First-principles data

DFT-r2SCAN gives NaBaB5O9 (P21/c) an elastic stiffness constant C46 of 4.9 GPa.
DFT-r2SCAN gives Y3Mg2Pt3In (Amm2) an elastic stiffness constant C11 of 121 GPa, an elastic stiffness constant C12 of 83.8 GPa, an elastic stiffness constant C13 of 87.6 GPa, an elastic stiffness constant C22 of 131 GPa, an elastic stiffness constant C23 of 73.4 GPa and an elastic stiffness constant C33 of 134 GPa.
r2SCAN+rVV10 predicts that SrMn2Sb2 (P-3m1) has an elastic stiffness constant C11 of 85.0 GPa, an elastic stiffness constant C12 of 27.9 GPa, an elastic stiffness constant C13 of 27.3 GPa, an elastic stiffness constant C33 of 82.1 GPa, an elastic stiffness constant C44 of 29.4 GPa and an elastic stiffness constant C14 of 9.7 GPa.
DFT-r2SCAN predicts that VMo2Si (Ama2) has an elastic stiffness constant C44 of 163 GPa, an elastic stiffness constant C55 of 126 GPa and an elastic stiffness constant C66 of 128 GPa.
DFT-r2SCAN predicts that Zr4Fe2N (Fd-3m) has an elastic stiffness constant C11 of 238 GPa, an elastic stiffness constant C12 of 83.1 GPa and an elastic stiffness constant C44 of 64.5 GPa.
r2SCAN+rVV10 gives C14H24Cl12MnN8Nb6 (Fm-3m) an elastic stiffness constant C11 of 59.6 GPa, an elastic stiffness constant C12 of 17.2 GPa and an elastic stiffness constant C44 of 5.7 GPa.
DFT-r2SCAN predicts that CaLaRu2Sn2 (P4mm) has an elastic stiffness constant C11 of 144 GPa, an elastic stiffness constant C12 of 60.3 GPa, an elastic stiffness constant C13 of 32.7 GPa, an elastic stiffness constant C33 of 99.1 GPa, an elastic stiffness constant C44 of 20.0 GPa and an elastic stiffness constant C66 of 70.3 GPa.
r2SCAN+rVV10 gives Cs3SbS4 (Pnma) an elastic stiffness constant C11 of 28.7 GPa, an elastic stiffness constant C12 of 14.0 GPa, an elastic stiffness constant C13 of 10.5 GPa, an elastic stiffness constant C22 of 25.4 GPa, an elastic stiffness constant C23 of 12.0 GPa and an elastic stiffness constant C33 of 28.5 GPa.
DFT-r2SCAN gives Ni2Pt (Immm) an elastic stiffness constant C11 of 369 GPa, an elastic stiffness constant C12 of 177 GPa, an elastic stiffness constant C13 of 147 GPa, an elastic stiffness constant C22 of 278 GPa, an elastic stiffness constant C23 of 198 GPa and an elastic stiffness constant C33 of 371 GPa.
DFT-r2SCAN predicts that Y4ZnSe2S (P2/m) has an elastic stiffness constant C44 of 59.1 GPa, an elastic stiffness constant C55 of 57.7 GPa, an elastic stiffness constant C66 of 46.1 GPa, an elastic stiffness constant C15 of -18.4 GPa, an elastic stiffness constant C25 of 24.6 GPa and an elastic stiffness constant C35 of 0.2 GPa.
DFT-r2SCAN gives TiNbMn2 (Fm-3m) an elastic stiffness constant C11 of 357 GPa, an elastic stiffness constant C12 of 99.9 GPa and an elastic stiffness constant C44 of 54.4 GPa.
r2SCAN+U predicts that MgVSi2O6 (C2/c) has an elastic stiffness constant C46 of -6.2 GPa.